Relaxed structures from a DFT study of these cases:
- C on O's site with added H near the interface of amorphous Al2O3 on amorphous InGa3Zn2O8
- C on O's site near the interface of amorphous Al2O3 on amorphous InGa3Zn2O8

They can include metastable forms and reference structures, such as a clean host or a free molecule. Learned potentials proposed many of the starting structures, and made any amorphous part.

A periodic cell (Al52CGa30In10O157Zn20, charge +2), relaxed in r2SCAN:
270
Lattice="11 0 0 0 11 0 0 0 25.3497" pbc="T T T"
Ga 8.324 3.869 0.206
O 7.806 9.368 0.241
O 0.257 9.883 0.282
In 2.508 3.909 0.432
Zn 7.461 0.309 0.7
Zn 3.571 0.656 0.688
O 5.548 7.213 0.732
Ga 9.548 9.094 0.91
Ga 5.527 5.263 0.997
Ga 3.435 7.349 1.053
O 5.77 3.22 1.22
O 8.881 5.432 1.191
O 3.664 5.466 1.208
In 10.923 6.176 1.222
O 1.49 7.701 1.225
O 9.004 2.807 1.579
O 0.373 0.971 1.735
O 2.98 2.288 1.686
Zn 10.95 2.857 1.681
O 3.301 10.087 1.774
Zn 1.445 9.674 1.881
O 8.956 10.537 2.138
O 6.253 0.387 2.249
O 9.831 7.788 2.317
O 0.727 4.487 2.367
Ga 6.054 2.149 2.64
Zn 8.239 6.463 2.742
O 5.984 5.56 2.859
O 3.902 7.814 2.896
Ga 10.295 0.358 3.104
Zn 8.719 3.806 3.153
O 7.205 8.006 3.223
Ga 2.841 2.005 3.463
Ga 5.578 7.3 3.531
Ga 3.847 9.845 3.507
In 7.266 10.027 3.497
O 0.381 9.819 3.586
O 4.655 2.597 3.897
O 7.328 2.588 3.905
Zn 4.741 4.624 3.934
Ga 10.67 8.083 3.943
O 0.918 6.734 4.039
Ga 1.245 4.82 4.101
O 2.898 0.353 4.182
O 10.085 1.819 4.247
O 8.801 5.309 4.271
Zn 2.765 7.16 4.482
O 5.405 9.744 4.502
O 1.761 2.929 4.596
O 3.086 5.208 4.733
O 8.638 10.723 4.929
Ga 8.365 1.592 5.099
Zn 1.556 10.381 5.111
O 2.934 8.954 5.177
O 5.095 7.212 5.375
Ga 5.521 2.533 5.572
O 9.955 8.041 5.614
O 5.981 4.323 5.679
Zn 10.892 2.778 5.808
O 0.554 4.655 5.883
O 6.679 1.184 5.974
Ga 4.584 8.912 6.097
In 7.988 4.99 6.166
O 8.88 2.87 6.438
In 2.497 3.89 6.517
Zn 10.822 6.397 6.453
Zn 4.96 5.771 6.649
In 9.234 9.673 6.666
O 0.491 10.431 6.664
O 4.126 2.491 6.813
O 4.588 10.524 7.169
O 1.325 7.311 7.301
Ga 6.379 10.926 7.269
O 7.209 9.297 7.356
O 1.241 2.334 7.493
O 9.35 5.757 7.474
Zn 1.909 0.563 7.759
O 3.489 5.238 7.82
O 6.559 5.959 7.752
Ga 0.871 8.965 7.763
O 4.395 8.162 7.996
O 9.149 0.277 8.096
In 8.437 2.202 8.422
Zn 2.821 7.03 8.424
Ga 4.69 2.119 8.522
O 6.376 1.289 8.603
O 10.196 8.963 8.644
O 2.189 9.859 8.656
In 6.368 7.873 8.808
Ga 4.022 9.92 8.935
Zn 9.502 4.984 9.196
O 3.555 0.917 9.306
Ga 0.89 2.725 9.329
Ga 6.312 4.881 9.266
O 7.797 3.926 9.398
O 10.113 3.064 9.452
O 4.941 3.595 9.541
O 1.902 4.147 9.778
Ga 9.598 10.68 9.8
Ga 3.608 4.886 9.85
O 5.673 9.748 9.937
O 7.929 7.198 9.987
Ga 9.657 7.791 9.982
O 5.231 6.13 10.111
O 10.524 6.249 10.297
O 2.71 6.723 10.371
O 0.451 0.134 10.464
Zn 6.546 0.523 10.45
O 8.422 1.028 10.513
C 1.124 1.174 10.602
O 9.551 9.333 11.104
Zn 3.385 0.807 11.255
In 1.137 5.405 11.317
O 3.372 9.845 11.363
In 9.177 2.725 11.613
Ga 4.19 6.729 11.722
Zn 7.691 6.403 11.753
O 5.274 1.072 11.859
O 3.501 4.949 11.933
O 0.02 3.6 12.004
Zn 5.247 9.595 11.969
O 8.13 4.583 12.116
O 5.856 7.585 12.207
Ga 2.226 9.132 12.608
O 10.176 1.09 12.846
Ga 0.996 1.316 12.764
Ga 9.78 9.051 12.929
O 0.559 8.316 13.008
O 3.318 7.702 13.121
O 8.463 7.721 13.102
Ga 6.039 1.954 13.287
O 0.755 5.608 13.347
O 7.897 2.164 13.479
O 1.761 10.738 13.486
O 5.882 3.751 13.589
Zn 4.017 4.253 13.609
Ga 6.801 8.198 13.739
O 6.376 10.019 13.652
Al 0.153 4.004 13.811
Al 7.758 4.102 13.775
O 1.356 2.634 13.929
Al 0.696 7.047 14.299
O 9.483 4.005 14.517
O 9.619 10.009 14.477
Ga 9.361 0.956 14.56
O 7.411 5.629 14.733
O 5.404 1.391 14.989
O 4.147 5.739 14.987
Al 3.686 7.536 14.957
O 5.724 7.605 15.123
O 3.369 9.345 15.16
Al 1.994 10.467 15.232
Al 6.345 10.889 15.229
O 10.305 7.279 15.327
O 3.251 3.459 15.416
O 2.038 6.848 15.366
Al 5.816 5.767 15.635
Al 1.464 2.51 15.748
O 0.797 4.259 15.711
Al 8.74 6.475 15.663
O 7.94 0.422 15.811
O 10.504 1.905 15.832
Al 2.487 5.125 15.814
O 2.307 0.985 15.989
O 8.213 8.204 16.028
Al 9.933 8.982 15.991
Al 4.734 2.715 16.093
O 0.652 9.657 16.059
Al 9.778 3.555 16.33
O 5.801 4.114 16.44
O 5.741 9.807 16.465
Al 6.584 8.211 16.765
Al 4.086 9.392 16.823
O 8.092 2.862 16.922
O 8.972 5.174 16.866
O 4.039 7.658 17.005
O 6.664 6.363 17.179
Al 7.959 1.196 17.433
Al 7.317 4.409 17.352
O 4.351 1.953 17.605
O 2.585 5.277 17.566
O 2.873 10.242 17.63
O 1.574 2.586 17.719
Al 1.141 9.632 17.794
Al 2.716 1.071 17.899
O 10.351 3.481 18.148
Al 2.86 6.951 18.128
O 10.195 9.117 18.074
O 1.424 7.966 18.238
O 6.557 0.597 18.316
O 9.388 0.816 18.414
Al 1.244 4.328 18.369
Al 10.943 1.816 18.505
O 6.89 8.537 18.474
O 0.912 0.233 18.567
O 0.168 5.726 18.571
Al 9.508 5.049 18.945
Al 7.287 6.818 18.937
Al 10.784 7.428 18.953
O 7.558 4.776 19.069
O 9.036 6.857 19.055
Al 5.182 1.565 19.179
Al 9.5 10.273 19.323
Al 6.413 10.047 19.435
O 3.435 0.973 19.637
O 4.719 9.364 19.57
O 3.495 6.784 19.746
O 6.01 2.904 20.122
O 1.943 4.243 20.068
O 5.996 6.436 20.092
O 0.509 1.926 20.22
O 8.021 10.136 20.219
Al 1.026 0.176 20.466
Al 6.179 4.693 20.533
O 5.726 0.456 20.61
Al 4.926 7.842 20.59
O 2.148 9.769 20.577
O 9.837 4.7 20.667
O 0.222 7.503 20.671
Al 3.833 10.504 20.651
Al 2.991 5.499 20.828
O 10.49 10.331 20.753
Al 1.351 3.032 21.247
O 4.415 4.598 21.394
Al 6.614 1.802 21.48
Al 0.088 5.832 21.542
Al 1.769 8.165 21.521
O 6.289 8.669 21.481
O 1.845 6.262 21.922
O 3.636 8.199 21.864
Al 7.666 9.597 21.876
O 8.295 2.349 21.965
O 7.229 4.878 22.03
Al 8.915 4.208 22.137
O 1.043 0.428 22.265
O 2.728 2.447 22.255
O 0.469 3.995 22.393
O 3.96 10.938 22.475
Al 10.673 10.184 22.582
Al 4.173 3.385 22.665
O 9.142 9.062 22.713
O 7.151 0.12 22.837
O 5.661 2.443 22.847
O 9.815 6.032 22.767
Al 2.525 0.819 23.04
O 0.87 8.838 23.035
Al 6.611 5.768 23.444
O 5.044 6.405 23.421
Al 8.5 1.38 23.465
Al 9.281 7.476 23.543
Al 4.231 7.913 23.477
Al 5.42 10.821 23.517
O 9.993 0.476 23.882
O 9.298 3.746 23.934
O 7.609 7.123 24.037
Al 0.066 3.955 24.07
O 5.426 9.147 24.103
O 4.073 3.486 24.43
O 2.14 0.524 24.7
O 2.93 8.021 24.667
Al 5.723 2.61 24.776
O 6.659 4.593 24.834
Al 1.106 8.383 24.782
O 5.167 0.857 24.932
O 7.546 1.932 24.875
O 0.935 5.157 25.014
O 10.303 7.696 24.989
O 0.565 2.589 25.074
Al 6.595 8.202 25.054
Al 0.427 0.742 25.219

A periodic cell (Al52CGa30In10O157Zn20, charge +2), relaxed in r2SCAN:
270
Lattice="11 0 0 0 11 0 0 0 25.3497" pbc="T T T"
Ga 8.318 3.845 0.225
O 7.815 9.351 0.222
O 0.253 9.888 0.292
In 2.473 3.87 0.451
Zn 7.462 0.292 0.689
Zn 3.591 0.674 0.705
O 5.596 7.151 0.749
Ga 9.54 9.079 0.901
Ga 5.509 5.196 0.98
Ga 3.407 7.288 1.017
O 8.878 5.426 1.12
O 5.755 3.158 1.236
O 3.65 5.433 1.176
In 10.904 6.167 1.177
O 1.479 7.701 1.193
O 8.938 2.781 1.627
O 2.947 2.267 1.726
Zn 10.88 2.868 1.678
O 0.325 0.99 1.764
Zn 1.419 9.626 1.887
O 3.171 10.312 2
O 8.927 10.521 2.131
O 6.214 0.313 2.197
O 0.714 4.482 2.291
O 9.785 7.745 2.279
Ga 5.972 2.053 2.647
Zn 8.202 6.334 2.72
O 5.953 5.466 2.832
O 3.904 7.845 2.781
Ga 10.226 0.377 3.112
O 7.215 7.943 3.191
Zn 8.638 3.588 3.303
Ga 5.563 7.242 3.368
Ga 2.74 1.936 3.491
O 0.282 9.784 3.55
In 7.243 9.973 3.459
Ga 3.806 9.881 3.634
O 4.577 2.472 3.913
Zn 4.731 4.516 3.94
O 0.941 6.755 3.895
Ga 10.61 8.005 3.898
O 7.195 2.392 4.005
Ga 1.194 4.841 4.03
O 9.914 1.807 4.274
O 8.653 5.188 4.277
Zn 2.811 7.114 4.364
O 2.805 0.389 4.504
O 1.649 2.946 4.536
O 5.413 9.779 4.495
O 3.045 5.173 4.628
O 8.598 10.613 4.962
O 2.995 8.872 5.117
Zn 1.384 10.008 5.073
O 5.111 7.144 5.214
Ga 8.248 1.448 5.26
Ga 5.465 2.37 5.585
O 10.04 8.044 5.619
O 5.837 4.177 5.707
Zn 10.751 2.833 5.77
O 0.422 4.728 5.766
Ga 4.757 8.818 6.076
O 6.597 1.072 6.187
In 7.821 4.933 6.186
O 8.746 2.809 6.525
In 2.341 3.929 6.465
Zn 4.78 5.776 6.508
Zn 2.763 0.616 6.571
Zn 10.789 6.392 6.596
In 8.883 9.389 6.662
O 3.91 2.295 6.759
O 1.123 10.513 6.853
O 6.827 9.049 7.072
O 4.448 10.499 7.092
O 1.048 2.398 7.275
O 9.181 5.8 7.439
O 1.263 7.257 7.495
Ga 6.338 10.806 7.599
O 3.408 5.157 7.694
O 6.352 5.899 7.678
O 4.295 8.068 7.879
Ga 0.953 8.999 7.875
O 8.496 0.066 8.081
O 10.108 8.998 8.448
Ga 4.385 1.978 8.534
In 8.073 2.206 8.495
Zn 2.831 6.804 8.604
O 6.109 1.328 8.735
In 6.239 7.766 8.815
Ga 3.924 9.793 8.831
Ga 0.362 2.178 8.92
Ga 5.775 4.836 9.125
Zn 9.075 5.044 9.189
O 2.167 9.231 9.233
O 3.351 0.661 9.25
O 7.396 4.002 9.331
O 9.849 3.064 9.434
O 5.713 9.82 9.54
O 4.6 3.447 9.593
O 0.176 0.532 9.706
Ga 9.488 10.752 9.727
Ga 9.639 7.849 9.847
O 7.918 7.266 9.943
O 5.055 6.301 9.993
O 1.781 2.838 10.08
O 10.385 6.218 10.149
Zn 1.905 10.851 10.369
O 8.253 0.997 10.549
Zn 6.312 0.43 10.563
O 2.4 6.764 10.768
O 9.806 9.367 10.989
C 2.237 2.243 11.095
Ga 4.114 2.946 11.309
In 0.868 5.42 11.301
O 3.183 9.783 11.476
In 9.254 2.627 11.604
Ga 4.391 6.393 11.733
Zn 7.78 6.357 11.714
O 5.33 1.584 11.899
Ga 2.25 8.277 11.923
O 0.05 3.663 12.019
O 8.305 4.546 12.106
O 3.823 4.613 12.094
O 6.041 6.974 12.372
Ga 1.169 1.382 12.703
O 10.34 1.093 12.778
Ga 9.854 9.107 12.841
O 8.409 7.955 12.98
O 0.641 8.302 12.956
O 3.54 7.524 13.079
Zn 4.022 10.24 13.167
Ga 6.243 2.044 13.431
O 0.793 5.652 13.367
O 8.082 2.134 13.536
Ga 6.655 8.268 13.52
O 2.092 10.995 13.512
O 6.102 3.835 13.732
O 6.053 10.097 13.672
Al 0.235 4.046 13.85
Al 7.934 4.207 13.797
O 1.417 2.702 13.949
Zn 4.191 4.242 13.891
Al 0.747 7.096 14.313
O 9.732 10.057 14.416
Ga 9.475 0.986 14.521
O 9.587 4.027 14.561
O 7.568 5.701 14.773
Al 3.779 7.524 14.939
O 5.482 1.45 15.061
O 4.241 5.757 15.117
O 5.804 7.668 15.107
O 3.464 9.391 15.086
Al 2.023 10.524 15.188
O 2.115 6.873 15.343
O 10.352 7.326 15.322
Al 6.384 10.915 15.268
O 3.326 3.474 15.516
Al 5.953 5.821 15.631
O 8.006 0.401 15.8
O 10.58 1.915 15.834
Al 1.528 2.523 15.767
O 0.873 4.29 15.761
Al 8.798 6.553 15.779
Al 2.537 5.164 15.877
Al 9.991 9.043 15.949
O 2.359 0.996 16.049
O 0.718 9.678 16.041
O 8.317 8.294 16.098
Al 4.816 2.753 16.201
Al 9.855 3.567 16.357
O 5.88 4.16 16.493
O 5.783 9.849 16.503
Al 6.667 8.273 16.754
Al 4.132 9.412 16.808
O 8.164 2.861 16.917
O 9.05 5.185 16.914
O 4.069 7.691 16.992
O 6.779 6.429 17.162
Al 8.024 1.192 17.425
Al 7.402 4.402 17.375
O 2.634 5.312 17.616
O 2.928 10.236 17.637
O 4.394 1.967 17.668
O 1.626 2.607 17.751
Al 1.187 9.646 17.795
Al 2.75 1.071 17.932
O 10.276 9.146 18.099
O 10.403 3.488 18.17
Al 2.922 6.988 18.153
O 1.475 7.979 18.242
O 6.614 0.625 18.324
O 9.443 0.817 18.419
Al 1.287 4.344 18.394
Al 10.998 1.825 18.525
O 6.926 8.569 18.482
O 0.979 0.25 18.577
O 0.212 5.744 18.589
Al 7.332 6.854 18.941
Al 9.554 5.074 18.953
Al 10.835 7.452 18.963
O 7.6 4.794 19.081
O 9.081 6.886 19.058
Al 5.223 1.574 19.22
Al 9.537 10.277 19.338
Al 6.454 10.079 19.427
O 4.774 9.373 19.608
O 3.472 0.967 19.67
O 3.542 6.802 19.771
O 6.046 2.921 20.141
O 1.976 4.252 20.093
O 6.04 6.452 20.09
O 0.545 1.926 20.24
O 8.053 10.13 20.233
Al 1.066 0.179 20.483
Al 6.218 4.708 20.539
O 5.78 0.469 20.624
Al 4.975 7.851 20.618
O 2.178 9.764 20.586
O 9.866 4.713 20.671
O 0.257 7.509 20.684
Al 3.858 10.494 20.674
Al 3.027 5.511 20.844
O 10.524 10.345 20.767
Al 1.383 3.034 21.263
O 4.448 4.608 21.41
Al 6.644 1.819 21.501
Al 0.119 5.833 21.549
Al 1.799 8.168 21.534
O 6.321 8.649 21.549
O 1.874 6.265 21.938
O 3.666 8.206 21.88
Al 7.693 9.6 21.892
O 8.325 2.349 21.972
O 7.257 4.878 22.038
Al 8.948 4.215 22.144
O 1.081 0.426 22.282
O 2.755 2.449 22.272
O 0.476 3.985 22.397
O 3.988 10.934 22.489
Al 10.699 10.191 22.591
Al 4.193 3.395 22.685
O 9.172 9.059 22.715
O 9.84 6.019 22.773
O 7.176 0.116 22.858
O 5.682 2.454 22.861
O 0.898 8.847 23.039
Al 2.556 0.821 23.065
O 5.056 6.39 23.445
Al 8.527 1.387 23.476
Al 6.622 5.743 23.458
Al 9.289 7.467 23.534
Al 4.257 7.906 23.488
Al 5.447 10.796 23.53
O 10.017 0.479 23.889
O 9.304 3.726 23.946
O 7.626 7.095 24.037
Al 0.07 3.953 24.072
O 5.438 9.129 24.14
O 4.067 3.462 24.452
O 2.151 0.523 24.726
O 2.947 8.03 24.669
Al 5.731 2.592 24.782
O 6.643 4.541 24.832
Al 1.109 8.387 24.776
O 5.167 0.841 24.929
O 7.558 1.917 24.881
O 0.951 5.162 24.983
O 10.315 7.703 24.97
O 0.562 2.59 25.091
Al 6.614 8.163 25.066
Al 0.433 0.741 25.244

A periodic cell (Al52CGa30In10O157Zn20, charge +2), relaxed in r2SCAN:
270
Lattice="11 0 0 0 11 0 0 0 25.3497" pbc="T T T"
O 7.857 9.391 0.199
Ga 8.328 3.966 0.259
O 0.282 9.933 0.285
In 2.506 3.929 0.426
O 5.574 7.201 0.607
Zn 7.506 0.323 0.658
Zn 3.584 0.721 0.703
Ga 5.531 5.255 0.943
Ga 9.58 9.127 0.922
Ga 3.461 7.375 0.965
O 3.678 5.497 1.133
O 8.944 5.541 1.092
O 5.804 3.23 1.189
O 1.538 7.763 1.171
In -0.001 6.234 1.252
O 8.997 2.894 1.604
O 2.992 2.335 1.688
Zn 10.942 2.906 1.714
O 3.296 10.136 1.733
O 0.362 1.026 1.762
Zn 1.448 9.723 1.909
O 8.987 10.584 2.122
O 6.274 0.389 2.184
O 0.789 4.51 2.329
O 9.883 7.837 2.325
Ga 6.058 2.138 2.613
Zn 8.311 6.461 2.737
O 3.969 7.856 2.739
O 6.028 5.559 2.762
O 7.253 8.06 3.032
Ga 10.293 0.405 3.155
Zn 8.713 3.742 3.276
Ga 5.641 7.326 3.329
Ga 3.88 9.925 3.448
Ga 2.838 2.059 3.472
In 7.304 10.062 3.472
O 0.399 9.88 3.62
O 7.311 2.511 3.915
O 4.668 2.597 3.862
Zn 4.804 4.628 3.888
O 0.961 6.767 3.853
Ga 10.725 8.12 3.965
O 2.889 0.393 4.144
Ga 1.284 4.867 4.079
Zn 2.816 7.177 4.25
O 10.049 1.91 4.256
O 8.742 5.318 4.283
O 5.438 9.832 4.43
O 1.771 3 4.598
O 3.135 5.263 4.651
O 8.692 10.735 4.925
O 2.971 8.941 4.996
O 5.198 7.272 5.148
Zn 1.635 10.377 5.15
Ga 8.356 1.59 5.177
Ga 5.501 2.524 5.562
O 5.938 4.322 5.615
O 10.105 8.088 5.665
Zn 10.765 2.966 5.844
O 0.569 4.779 5.84
Ga 4.599 8.883 5.963
O 6.684 1.22 6.072
In 7.871 5.05 6.208
Zn 4.838 5.913 6.393
O 8.808 2.933 6.463
In 2.491 3.924 6.522
Zn 10.839 6.426 6.628
In 9.205 9.648 6.711
O 4.076 2.45 6.762
O 0.803 10.343 6.835
O 4.517 10.503 7.017
O 7.168 9.269 7.264
Ga 6.313 10.873 7.271
O 1.018 2.536 7.453
O 9.254 5.831 7.479
O 6.379 6.089 7.612
O 1.386 7.137 7.589
O 3.687 5.144 7.733
Zn 1.65 0.72 7.833
O 4.26 8.092 7.751
O 9.091 0.362 8.01
Ga 0.992 8.836 7.956
In 8.124 2.231 8.435
Ga 4.525 1.945 8.471
O 10.205 8.972 8.55
O 6.196 1.146 8.67
Zn 2.968 6.731 8.748
Ga 3.934 9.792 8.694
In 6.252 7.877 8.763
Ga 5.561 4.902 8.891
O 7.225 4.036 8.995
O 3.208 0.821 9.062
Ga 0.424 2.792 9.212
Zn 8.878 5.151 9.217
O 2.172 9.498 9.203
O 9.71 3.261 9.529
O 4.649 3.379 9.607
O 5.466 9.642 9.736
Ga 9.748 10.936 9.734
O 0.404 0.932 9.78
O 1.675 3.985 9.878
O 4.916 6.358 9.923
Ga 9.576 7.943 9.948
O 7.849 7.373 9.977
O 10.099 6.248 10.424
Zn 6.436 0.183 10.493
O 8.309 0.996 10.454
Zn 2.052 0.049 10.555
O 2.146 6.99 10.67
Ga 3.26 3.497 10.773
O 9.87 9.505 11.01
In 0.808 5.428 11.207
In 9.063 2.58 11.64
Zn 7.963 6.319 11.702
Ga 4.543 6.426 11.744
O 2.876 10.018 11.895
C 2.793 2.002 12.021
O 3.616 4.809 12.024
Ga 2.248 8.311 11.979
O 5.582 0.714 12.089
O 10.966 3.454 12.055
O 8.221 4.452 12.14
O 6.195 6.844 12.415
Ga 0.804 1.707 12.467
O 10.199 0.894 12.777
Ga 9.905 9.169 12.851
O 3.505 1.769 12.975
O 3.648 7.532 12.962
O 8.562 7.869 12.992
O 0.645 8.327 13.026
Zn 4.456 10.269 13.025
O 0.675 5.598 13.289
Ga 6.172 1.809 13.385
O 8.04 2.09 13.633
O 6.005 3.622 13.645
Ga 6.812 8.116 13.602
Zn 4.154 4.132 13.723
Al 7.809 4.069 13.82
Al 0.136 4.041 13.915
O 6.31 9.881 13.873
O 1.145 2.582 14.027
Al 0.734 7.04 14.268
O 9.71 9.995 14.492
Ga 9.411 0.906 14.598
O 9.499 4.03 14.628
O 3.462 9.402 14.713
O 7.483 5.585 14.795
Al 3.815 7.587 14.87
O 4.21 5.71 15.016
O 5.492 1.312 15.11
O 5.802 7.568 15.149
O 2.141 6.861 15.254
O 10.37 7.208 15.339
O 3.285 3.405 15.433
Al 6.362 10.78 15.407
Al 5.87 5.749 15.643
O 0.875 4.296 15.732
Al 8.819 6.402 15.711
Al 2.309 10.262 15.653
Al 1.482 2.49 15.753
Al 2.564 5.129 15.784
O 7.99 0.301 15.911
O 10.481 1.866 15.939
Al 9.992 8.922 15.924
O 2.321 0.956 15.954
Al 4.775 2.659 16.123
O 8.321 8.136 16.11
O 0.73 9.552 16.094
Al 9.732 3.486 16.398
O 5.813 4.081 16.468
O 5.709 9.713 16.625
Al 6.666 8.158 16.747
O 8.081 2.809 16.994
O 8.982 5.127 16.96
O 4.004 7.667 17.043
O 6.681 6.321 17.223
Al 7.306 4.368 17.395
O 2.893 10.148 17.418
Al 7.988 1.131 17.489
O 2.605 5.24 17.548
O 4.373 1.906 17.64
Al 4.357 9.259 17.642
O 1.603 2.562 17.703
Al 2.727 1.059 17.881
Al 1.087 9.556 17.856
Al 2.848 6.88 18.12
O 10.393 3.46 18.171
O 10.255 9.09 18.178
Al 1.239 4.311 18.326
O 1.459 7.928 18.327
O 6.592 0.525 18.383
O 9.442 0.792 18.448
O 1 0.206 18.535
Al 10.984 1.783 18.469
O 6.888 8.479 18.508
O 0.182 5.723 18.562
Al 9.53 5.029 18.939
Al 7.3 6.763 18.962
Al 10.782 7.402 19.009
O 7.56 4.72 19.113
O 9.041 6.824 19.102
Al 5.213 1.492 19.204
O 4.657 9.318 19.408
Al 9.548 10.274 19.37
O 3.423 0.874 19.609
Al 6.48 9.948 19.57
O 3.541 6.74 19.731
O 1.945 4.239 20.046
O 6.024 6.374 20.13
O 0.555 1.907 20.189
O 6.058 2.787 20.177
O 8.09 10.201 20.276
Al 1.091 0.178 20.458
Al 6.209 4.601 20.539
O 5.644 0.339 20.614
Al 4.938 7.745 20.565
O 2.17 9.739 20.553
O 9.882 4.699 20.667
O 0.215 7.472 20.726
Al 3.857 10.465 20.711
Al 3.02 5.457 20.812
O 10.562 10.328 20.767
Al 1.375 3.019 21.227
O 6.309 8.775 21.218
O 4.44 4.539 21.351
Al 1.772 8.169 21.524
Al 6.665 1.657 21.563
Al 0.136 5.801 21.571
O 3.697 8.281 21.799
O 1.91 6.273 21.913
Al 7.675 9.634 21.913
O 8.345 2.354 21.952
O 7.261 4.859 22.024
Al 8.928 4.201 22.088
O 2.758 2.45 22.232
O 1.082 0.451 22.252
O 0.522 3.997 22.391
O 3.941 10.935 22.512
Al 10.697 10.234 22.594
Al 4.209 3.365 22.657
O 9.162 9.087 22.722
O 7.053 0.125 22.754
O 9.86 5.973 22.828
O 5.688 2.425 22.856
O 0.893 8.872 23.026
Al 2.535 0.853 23.061
O 5.082 6.439 23.229
Al 6.636 5.788 23.402
Al 4.268 7.935 23.427
Al 9.335 7.482 23.541
Al 5.418 10.845 23.529
Al 8.769 1.759 23.581
O 10.066 0.571 23.903
O 9.329 3.61 23.914
O 7.634 7.157 23.952
O 5.5 9.139 24.012
Al 0.1 4.012 24.07
O 4.099 3.502 24.417
O 2.962 8.052 24.592
O 2.151 0.586 24.715
Al 5.75 2.597 24.767
O 6.696 4.635 24.8
Al 1.13 8.436 24.777
O 5.175 0.863 24.941
O 7.569 1.956 24.877
O 0.961 5.221 24.989
O 10.342 7.742 24.979
Al 6.656 8.224 25.02
O 0.588 2.652 25.094
Al 0.456 0.793 25.264
